Calculated properties

InBiO4 (space group P2/c) / PET-OMAD-S (machine-learned potential) (remark: without LO-TO splitting) / top zone-centre optical mode 633 cm⁻¹
alpha-PbO (space group P4/nmm), +3% biaxial strain in the (110) plane / r2SCAN+rVV10 (remark: without LO-TO splitting) / top zone-centre optical mode 423 cm⁻¹
CaHfN2 (space group I41/amd) / GGA-PBEsol (remark: without LO-TO splitting) / top zone-centre optical mode 558 cm⁻¹
CaAgMgSi2 (space group I-4m2, #119) / DFT-LDA (remark: without LO-TO splitting) / top zone-centre optical mode 475 cm⁻¹
zincblende CdSe (space group F-43m, #216), +1% biaxial strain in the (110) plane / GGA-PBEsol (remark: without LO-TO splitting) / top zone-centre optical mode 166 cm⁻¹ [observed: unstrained CdSe (zincblende, F-43m): zone-centre TO phonon 169 cm⁻¹ (300 K)]
Ge6SiC (space group P3m1, #156), -0.75% biaxial strain in the (0001) plane / PET-OMAD-S (machine-learned potential) (remark: without LO-TO splitting) / top zone-centre optical mode 616 cm⁻¹
CoCu5 (space group P4/mmm, #123) / r2SCAN meta-GGA (remark: without LO-TO splitting) / top zone-centre optical mode 264 cm⁻¹
alpha-SnS (space group Pnma, #62), -3% biaxial strain in the (001) plane / HISS (remark: without LO-TO splitting) / top zone-centre optical mode 315 cm⁻¹
VCu3 (space group Fm-3m) / r2SCAN meta-GGA (remark: without LO-TO splitting) / top zone-centre optical mode 265 cm⁻¹
CdPtSn2O6 (space group Cmmm, #65), +1.5% uniaxial strain along [001], other dimensions held / r2SCAN meta-GGA (remark: without LO-TO splitting) / top zone-centre optical mode 716 cm⁻¹
BaPt3Ag2 (space group P6/mmm), on the lattice of BaPt3Cu2 / r2SCAN meta-GGA (remark: without LO-TO splitting) / top zone-centre optical mode 301 cm⁻¹
Sr2MnO3 (space group Immm, #71) / r2SCAN meta-GGA (remark: without LO-TO splitting) / top zone-centre optical mode 535 cm⁻¹